DFT results

r2SCAN gives Zr<sub>2</sub>Ge<sub>3</sub> in C222<sub>1</sub>, #20 a formation energy of -0.67 eV per atom.

r2SCAN+rVV10 gives Al<sub>2</sub>FeNiS<sub>5</sub> in Pnma, #62 a formation energy of -0.89 eV per atom.

r2SCAN+U gives inverse trirutile WCr<sub>2</sub>O<sub>6</sub> in P4<sub>2</sub>/mnm, #136 a bulk modulus of 233 GPa.

r2SCAN+rVV10 gives CoAs in Pnma a density of 8.50 g/cm³, a cohesive energy of 4.24 eV/atom and a states at Fermi level of 0.349 per eV per atom. Experimentally, it has a density of 8.22 g/cm³ (orthorhombic, 298 K).

r2SCAN gives Mo<sub>4</sub>AlN<sub>5</sub> in P2<sub>1</sub>2<sub>1</sub>2, #18 a density of 7.49 g/cm³, an energy above competing phases of 51 meV/atom, a cohesive energy of 5.72 eV/atom and a states at Fermi level of 0.11 per eV per atom.

r2SCAN gives CuLa<sub>2</sub>SrO<sub>5</sub> in Pnnm, #58 a density of 5.92 g/cm³, an energy above competing phases of 163 meV/atom and a cohesive energy of 5.84 eV/atom.

r2SCAN gives Au<sub>2</sub>Ca<sub>2</sub>O<sub>3</sub> in Pmm2, #25 a volume of 14.9 Å³ per atom.

r2SCAN+U gives Cd<sub>3</sub>Cu<sub>2</sub>O<sub>5</sub> in P2<sub>1</sub>/c, #14 a net magnetic moment of 0.00 μB per atom.

HSE06 gives SeBr2 in P42/mnm a calculated least direct gap of 1.89 eV.

r2SCAN+U predicts that OsTiScO<sub>6</sub> in P312, #149 has a largest atomic moment of 1.32 μB, a magnetisation of 0.00 T and a lead of parallel spins over the best other order of -33 meV per magnetic atom.

r2SCAN+U+rVV10 gives V<sub>2</sub>OCl<sub>4</sub> in P-1, #2 a largest atomic moment of 2.41 μB, a magnetisation of 0.30 T and a lead of parallel spins over the best other order of 11 meV per magnetic atom.

r2SCAN gives a (0001) slab of MoMg<sub>3</sub>N<sub>4</sub> in P-62m, #189 a surface energy of 1.03 J/m².

r2SCAN+rVV10 predicts that Sn2IrO6 in Pmn21 has a volume of 11.5 Å³ per atom.

r2SCAN gives alpha-TiO in C2/m, #12 a density of 4.95 g/cm³, a cohesive energy of 6.51 eV/atom and a states at Fermi level of 0.118 per eV per atom. In the lab, it shows a density of 4.93 g/cm³ (α, monoclinic, theoretical density). In the lab, TiO (cubic, Fm-3m) shows a cohesive energy of 6.42 eV per atom (atomization enthalpy at 298 K, thermochemical cycle).

r2SCAN gives BaAlRhO4 in R-3m a net magnetic moment of 0.00 μB per atom.

r2SCAN predicts that MoTa<sub>2</sub>N in P4/nmm, #129 has a calculated band gap of 0.00 eV.

r2SCAN gives Cu<sub>3</sub>NiCo in R3m, #160 (remark: the magnetic order is undecided) a net magnetic moment of 0.50 μB per atom.

r2SCAN+rVV10 gives CuNi4Se5 in Pmma a volume of 16.6 Å³ per atom.

r2SCAN gives LaGaO2 in P21 (no spin) a density of 5.64 g/cm³, a cohesive energy of 5.73 eV/atom and a states at Fermi level of 0.061 per eV per atom.

r2SCAN predicts that Ta4Si in Cmcm has a density of 14.43 g/cm³, an energy above competing phases of 115 meV/atom, a cohesive energy of 7.57 eV/atom and a states at Fermi level of 0.75 per eV per atom.

GW (G0W0 from HSE06) gives RbTlBiF6 in P21/c (start: HSE06) a calculated band gap of 4.75 eV.

r2SCAN+rVV10 predicts that RuCrTe<sub>3</sub> in P2/c, #13 has a volume of 22.9 Å³ per atom.

r2SCAN+rVV10 predicts that IrAuO<sub>4</sub> in P2<sub>1</sub>/c, #14 has a largest atomic moment of 0.25 μB, a magnetisation of 0.00 T, a size of the spin polarisation at Fermi level of 0.00 % and a lead of parallel spins over the best other order of -8 meV per magnetic atom.

r2SCAN gives W<sub>2</sub>Ta<sub>2</sub>Ba<sub>5</sub>O<sub>13</sub> in Cmcm, #63 a shear modulus of 84 GPa and a Young's modulus of 214 GPa.